{"compound": "hydroxylated α-cristobalite SiO2(101) (single silanols, 4.9 OH/nm²)", "system": "C atom (bonded to H, 2 C and Y; one of 12 alike) of intact adsorbed Y(MeCp)3, areal coverage of 0.61 per square nanometer", "method": "r2SCAN ΔSCF on r2SCAN+rVV10 geometries", "remark": "not checked against measurements", "core-level C 1s binding-energy shift (relative to C bonded to H, 2 C and Y in gaseous Y(MeCp)3, a mean over 12 such atoms) [eV]": -0.43, "initial-state part of the C 1s shift (relative to C bonded to H, 2 C and Y in gaseous Y(MeCp)3, a mean over 12 such atoms) [eV]": 0.13, "final-state (screening) part of the C 1s shift (relative to C bonded to H, 2 C and Y in gaseous Y(MeCp)3, a mean over 12 such atoms) [eV]": -0.56}
{"compound": "substitutional hafnium on an ruthenium site in a-Ru50Ti50", "system": "averaged over the different sites", "method": "r2SCAN", "remark": "a learned potential made the glass", "QTAIM charge of Hf [e]": 0.80, "Bader region volume of the Hf atom [Å^3]": 16.2, "magnetic moment of the hafnium atom, m(Hf) [Bohr magnetons]": 0, "d_min(Hf–X), X = any neighbouring atom [angstrom]": 2.56}
{"compound": "ordered Hf0.5Zr0.5O2", "space_group": "Pc, #7", "system": "Sc-on-Hf substitution (Sc_Hf), polar orthorhombic phase, Hf and Zr in alternate (001) planes, charge +1, spin 1, about C1 symmetry, nucleus: Zr with 7 O at 2.10 to 2.24 Å, 2.16 Å from the atom with the most spin", "method": "PBEsol on HSE06 geometries", "remark": "a lower, rearranged state exists", "⁹¹Zr quadrupole coupling constant CQ [MHz]": 12.8, "net unpaired spin inside the atomic Voronoi polyhedron [electrons]": -0.013}
{"compound": "bare m-HfO2(-111) surface", "system": "surface O atom (bonded to 2 Hf, and to Mg of the adsorbate; level with the adsorbate-free surface's top heavy atom) beside intact adsorbed MgCp2, areal coverage of 0.76 per square nanometer", "method": "HSE06 ΔSCF on r2SCAN+rVV10 geometries", "remark": "its lab check passed, but had no case like this; partly dissociated, with a bond stretched by over 18%", "EB(O 1s) (adsorbate-free surface E_vac = 0, calibrated to one experimental line) [eV]": 534.89, "ΔBE(O 1s) vs. the substrate peak [eV]": -0.59}
{"compound": "clean rhenium (0001) surface", "system": "ordered monolayer of the carboxylic acid C13H26O2 (R-COOH → RCOO* + ½ H2, R = dodecyl)", "method": "BEEF-vdW on rev-vdW-DF2 geometries", "remark": "this kind of calculation missed its lab check", "surface coverage that minimizes the energy per molecule (out of 3.81, 4.36 and 5.08) [molecules/nm²]": 4.36}
{"compound": "Ru(0001), with a full layer of H in fcc hollows", "system": "Hf atom (in a molecule with no bond to the surface; bonded to 3 N and 5 C) of intact adsorbed HfCp(NMe2)3, coverage 0.99 per nm²", "method": "r2SCAN ΔSCF on r2SCAN+rVV10 geometries", "remark": "its lab check passed, but had no case like this; its calibration, in a metal, may not carry over; at best metastable, as a reacted form is lower; a charge-transfer final state, so the main line may lie higher; less sure for a transition metal in a compound", "Hf 4f7/2 BE (vs. EF, one-point calibration to experiment) [eV]": 15.16}
{"compound": "a-In-Ga-O (cation ratio In:Ga = 3:1)", "system": "O atom (of a hydroxyl; neighbours In at 2.14 Å (which has 6 O), In at 2.24 Å (6 O); H at 0.982 Å; 0.98 Å from the defect) at interstitial H (charge -1; as a hydroxyl; nearest metals In at 2.6 Å, In at 2.6 Å, In at 2.7 Å, In at 2.7 Å and In at 3.1 Å)", "method": "HSE06 ΔSCF on r2SCAN geometries", "remark": "a learned potential made the glass; metals trap two of the electrons, and in HSE06 such forms are almost never as stable as charge +1; includes a lasting rearrangement of the glass; without the cell's charged background, about 0.2 eV higher per unit of positive charge", "ΔBE(O 1s) relative to the O mean in the defect-free film [eV]": 1.05}
{"compound": "Ta5N6", "space_group": "P6_3/mcm, #193", "system": "Co interstitial migration", "method": "r2SCAN", "Bader charge of Co in the lowest-energy configuration [e]": 0.89, "μ(Co) in the lowest-energy state [Bohr magnetons]": 1.86, "ground-state relaxation volume [Å^3]": 4.3, "shortest Co–N interatomic distance in the most stable configuration [angstrom]": 2.08}
{"compound": "SiBr2I2* dissociation to SiBr2I* + I* over Si-terminated TiSi(210) (lattice constants b < c < a)", "method": "RPBE//rev-vdW-DF2", "remark": "not checked against measurements; an adsorbate has partly split", "ΔrE for separately adsorbed species [eV]": -0.83}
{"compound": "a-Ga-Zn-O (cation ratio Ga:Zn = 5:1)", "system": "O atom (bonded to 3 Ga; 2.97 Å from the defect) at an O vacancy (charge +2; the missing O was bonded to 3 Ga; nearest metals Ga at 2.3 Å, Ga at 2.3 Å, Ga at 2.9 Å, Ga at 3.0 Å and Zn at 3.3 Å)", "method": "LAK on r2SCAN geometries", "remark": "such values missed their lab check; a learned potential made the glass; includes a lasting rearrangement of the glass; the sign means little, as η is near 1", "oxygen-17 quadrupolar coupling C_Q [MHz]": -4.31}
{"compound": "Ge vacancy near the HfO2/Ge(001) interface", "system": "Ge side of interface 1 (upper Ge(001) face adjoining HfO2), depth 3.2 Å, site with 4 Ge neighbors", "method": "HISS", "remark": "one site in one model; includes a wider rearrangement of the stack; not converged with the cell's size; an unsure charge correction; the same calculation in HSE06 missed its lab check", "U_eff (q = 0) [eV]": -0.61}
{"compound": "a 4-atom Re cluster on monolayer h-BN", "system": "unreacted with the surface", "method": "HSE06+D3(BJ)//r2SCAN+rVV10", "remark": "the same calculation in r2SCAN+rVV10 missed its lab check; the flat form isn't level", "total energy difference, heaped or upright configuration minus flat-lying configuration [eV]": 0.28}
{"compound": "Rh(acac)(CO)2(ads) → Rh(CH3C(O)CHC(CH2)O)(CO)2(ads) + H(ads) on Rh(211) at a preadsorbed Al coverage of 5.6 nm⁻²", "system": "1.78 nm² cell, acac: acetylacetonate", "method": "harmonic transition-state theory on RPBE//rev-vdW-DF2", "remark": "it may split as it lands; may be too fast, as any rise to the separated fragments isn't counted", "log10(kf/s⁻¹) at 200 °C": -0.5, "log10(kf/s⁻¹) at 300 °C": 1.8, "log10(kf/s⁻¹) at 400 °C": 3.4}
{"compound": "nickel monoaluminide (NiAl)", "space_group": "Pm-3m, #221", "system": "fluorine-oxygen complex with each atom occupying its own nickel vacancy in an off-centre position, CsCl-type structure, 108-site supercell", "method": "RPBE on rescaled r2SCAN geometries", "remark": "not checked against measurements; may include binding to the vacancies beside the guests; the two sharing one site, which wasn't tried, may be lower; the interaction reaches far, so further shells and periodic images may matter", "E_bind for the most energetically favourable geometry found (positive if bound) [eV]": 0.989}
{"compound": "As dangling bond (backed by one As, one Ga and one In) with added SH near the interface of Al2O3 on As-terminated In0.5Ga0.5As(001)", "system": "top interface Al2O3/In0.5Ga0.5As(001) with As termination, no. 1, 0.9 Å on the In0.5Ga0.5As side", "method": "TASK", "remark": "one site in one model; a lower structure may be missing; the passivant also bonds to other atoms; the passivant doesn't stay bonded at the defect; the defect moves or rebonds away from this site; the same calculation in HSE06 missed its lab check", "Et − Ev (0/-2), In0.5Ga0.5As [eV]": 0.57}
{"compound": "layered hexagonal (held flat) ZnO with Hf on 2.08% of the cation sites and compensating vacancies on 2.08% of the cation sites", "system": "stress-free, one quasi-random Zn46HfO48 cell", "method": "r2SCAN+rVV10", "remark": "not checked against measurements", "lattice parameter a [angstrom]": 3.407, "c-axis length [angstrom]": 4.490}